Calculated properties

- Ti3B (Pmn21): r2SCAN ρ_calc 4.57 g/cm^3, ΔE vs. competing phases 17 meV atom⁻¹, cohesion energy 5.49 eV/atom, N(EF) 0.57 per eV per atom
- MgAu2S2 (Pna21): r2SCAN+rVV10 ρ_calc 7.10 g/cm^3, ΔE vs. competing phases 67 meV atom⁻¹, cohesion energy 3.77 eV/atom
- Hf5B2 (C2/c): r2SCAN ρ_calc 12.55 g/cm^3, ΔE vs. competing phases 116 meV atom⁻¹, cohesion energy 6.66 eV/atom, N(EF) 0.64 per eV per atom
- MnVSe3F (Cm): r2SCAN+rVV10 ρ_calc 5.29 g/cm^3, N(EF) 0.33 per eV per atom
- LaPd6Si3 (P21/m): r2SCAN ρ_calc 8.53 g/cm^3, ΔE vs. competing phases 118 meV atom⁻¹, cohesion energy 4.95 eV/atom, N(EF) 0.43 per eV per atom
- VMoF8 (P21): r2SCAN+U+rVV10 ρ_calc 3.59 g/cm^3, ΔE vs. competing phases 6 meV atom⁻¹
- HfNi4As4 (Pm): r2SCAN+rVV10 ρ_calc 9.16 g/cm^3, ΔE vs. competing phases 58 meV atom⁻¹, cohesion energy 4.75 eV/atom, N(EF) 0.53 per eV per atom
- TcNi2B2 (Pmmm): r2SCAN ρ_calc 8.65 g/cm^3, ΔE vs. competing phases 41 meV atom⁻¹, cohesion energy 5.89 eV/atom, N(EF) 0.44 per eV per atom
- Cu4FeGa3Rh2O11 (P3m1): r2SCAN+U ρ_calc 6.33 g/cm^3, ΔE vs. competing phases 37 meV atom⁻¹
- Mn2CoAl2Ge (P4/mmm): r2SCAN ρ_calc 6.14 g/cm^3, cohesion energy 3.97 eV/atom, N(EF) 0.455 per eV per atom
- Cu3Cr2F17 (C2/m): r2SCAN+U+rVV10 ρ_calc 4.06 g/cm^3
- InTaO2 (R-3): r2SCAN ρ_calc 7.92 g/cm^3, ΔE vs. competing phases 381 meV atom⁻¹, cohesion energy 5.80 eV/atom, N(EF) 0.11 per eV per atom